First-principles data

crystal, case, method, remark, result
N at the coincidence interface of Ru(0001) with two sheets of graphene, "most stable site, one solute atom per 0.82 nm², matched at 13:16 surface cells, rotated by 13.9°, graphene strained by -1% and -1%", r2SCAN+rVV10, "an idealized interface, with no sites tried inside the graphene", shortest N-Ru distance from the solute 1.86 Å; shortest N-C distance from the solute 2.32 Å; Bader charge of the N solute -0.92 e; Hirshfeld magnetic moment of the N solute 0.00 μB; Voronoi volume of the N solute 10.3 Å³
hcp-Ru STGB (101̄3)[12̄10] with N solute, "most stable site, one solute atom per 0.67 nm²", r2SCAN, -, shortest N-Ru distance from the solute 1.92 Å; Bader charge of the N solute -1.05 e; Voronoi volume of the N solute 9.0 Å³